Simulation summary

Crystal, System, Theory, Remark, Result
reaction NH* + O* → OH* + N* on Pt(111), -, optB88-vdW//rev-vdW-DF2, not checked against measurements, reaction energy (each species adsorbed separately) 0.38 eV
"loss of one H atom from adsorbed NH3 to the Ir(111) surface, leaving NH2* and H*, at a PF3 precoverage of 2.9 per nm²", supercell area of 1.03 nm², rev-vdW-DF2, not checked against measurements, reaction energy (each species adsorbed separately) 0.41 eV
hydroxylated α-cristobalite SiO2(101) with 4.9 single silanols per nm², "reaction O-BEt2* + O3 → O-BEt(OOOEt)* (oxidant's insertion; following O-H* + BEt3 → O-BEt2* + C2H6; the grafted B is bonded to one O of the surface), 1.63 nm² supercell", rev-vdW-DF2//r2SCAN+rVV10, not checked against measurements, reaction energy (from the separated reactants to the product) -3.35 eV
AlN(10-10) with every surface Al capped by one NH2 and every surface N by one H, "reaction N-AlCl2* + NH3 + NH3 → N-AlCl(NH2)* + NH3·HCl (co-reactant's ligand exchange; following N-H* + AlCl3 → N-AlCl2* + HCl; the grafted Al is bonded to one N and two NH2 of the surface), cell area 0.93 nm²", HSE06-D3(BJ)//r2SCAN+rVV10, not checked against measurements; other bonds change too, "reaction energy (from the separated reactants to the adsorbed products, before desorption) -0.53 eV"